First-principles data

Calculations on the (01-12) surface plane of rhombohedral MgNi4O8 (R-3m) (top layer 2 O, then MgNi2, from the bulk band edges) with r2SCAN+U yield an electron affinity of 6.08 eV. With r2SCAN+rVV10, we obtain for the (001) surface plane of orthorhombic SbN2F5 (Immm) (top layer 2 F, then SbN2F, from the bulk band edges) an electron affinity of 5.61 eV. With HSE06, we obtain for the (11-3) surface plane of monoclinic ordered ZnTe0.5Se0.5 (Cm) (top layer Zn2TeSe, then Zn2TeSe, from the bulk band edges) an electron affinity of 3.66 eV. Calculations on the (110) surface plane of chalcopyrite ZnSnP2 (I-42d) (top layer P, then ZnSn, from the bulk band edges) with r²SCAN yield an electron affinity of 4.10 eV. In the lab, ZnSnP2 (chalcopyrite, I-42d) shows an electron affinity of 4.25 eV. Calculations on the (10-2) surface plane of urusovite (CuAlO(AsO4)) (top layer O, then O, from the bulk band edges) with r²SCAN yield an electron affinity of 5.41 eV. Calculations on the (001) surface of CdZnGe2As4 (I-4) (ending in half a plane of As over CdGe, from the bulk band edges) with HSE06 yield an electron affinity of 4.54 eV. With HSE06, we obtain for the (010) surface plane of monoclinic CuGaSeS (Cc) (top layer Cu, then GaSeS, from the bulk band edges) an electron affinity of 4.07 eV. With HSE06, we obtain for the (010) surface of SrZr(PO4)2 (P-1) (ending in Sr over O, from the bulk band edges) an electron affinity of 0.14 eV. Calculations on the (100) surface of Rb2PuCl5 (Pnma) (ending in Cl over Cl and 2 Rb, from the bulk band edges) with HSE06 yield an electron affinity of 2.56 eV. Calculations on the (110) surface plane of layered perovskite Sr2TiO4 (top layer half a layer of O, then Sr2TiO2, from the bulk band edges) with HSE06 yield an electron affinity of 2.98 eV. Calculations on the (10-11) surface plane of rhombohedral PbSnTe2 (R-3m) (top layer half a layer of Pb, then Te, from the bulk band edges) with HSE06 yield an electron affinity of 3.63 eV. Calculations on the (01-12) surface plane of rhombohedral CoSn(BO3)2 (R-3) (top layer half a layer of O, then half a layer of B2O2, half a layer of O and CoSn, from the bulk band edges) with HSE06 yield an electron affinity of 3.84 eV. Calculations on the (001) surface of Sr2NiMoO6 (I4/m) (ending in NiMoO4 over Sr2O2, from the bulk band edges) with HSE06 yield an electron affinity of 3.56 eV. Calculations on the (001) surface of SrZrSe3 (Pnma) (ending in Se over Sr, from the bulk band edges) with r2SCAN+rVV10 yield an electron affinity of 4.43 eV. With r2SCAN+rVV10, we obtain for the (110) surface of C6H4Cl3CsN2O3 (P21/m) (ending in half a plane of H over 2 H, N, O, half a plane of H and OCl, from the bulk band edges) an electron affinity of 1.62 eV. Calculations on the (100) surface plane of cubic ZrP2O7 (Pa-3) (top layer O, then P, from the bulk band edges) with r²SCAN yield an electron affinity of 4.56 eV. With r²SCAN, we obtain for the (110) surface plane of monoclinic Sr3W2O9 (C2/c) (top layer half a layer of O, then O, W, SrO, half a layer of O and SrO, from the bulk band edges) an electron affinity of 3.34 eV. With r²SCAN, we obtain for the (11-1) surface plane of monoclinic ordered Sc0.25Al0.75N (Cm) (top layer ScAlN2, then Al2N2, from the bulk band edges) an electron affinity of 0.03 eV. With r2SCAN+rVV10, we obtain for the (210) surface plane of cubic ordered Mg0.25Cd0.75Se (P-43m) (top layer Cd (out of MgCd), then half a layer of Se, half a layer of Cd and 2 Se, from the bulk band edges) an electron affinity of 4.35 eV. Calculations on the (01-12) surface plane of rhombohedral B6P (R-3m) (top layer B, then 2 B, from the bulk band edges) with r²SCAN yield an electron affinity of 3.54 eV. Calculations on the (101) surface plane of tetragonal Sr2Fe2OSe2F2 (I4/mmm) (top layer FeO, then Sr, from the bulk band edges) with HSE06 yield an electron affinity of 1.25 eV. Calculations on the (101) surface plane of tetragonal BaCe2FeS5 (I4/mcm) (top layer 1.5 S (out of 2 S), then Ce, from the bulk band edges) with r²SCAN yield an electron affinity of 4.38 eV. Calculations on the (11-20) surface plane of skutterudite Co2Ge3S3 (top layer half a layer of S, then Ge2S2, from the bulk band edges) with r²SCAN yield an electron affinity of 4.14 eV. Calculations on the (0001) surface plane of rhombohedral Ca2Hf7O16 (R-3) (top layer 3 O, then 3 Hf, from the bulk band edges) with HSE06 yield an electron affinity of 1.28 eV.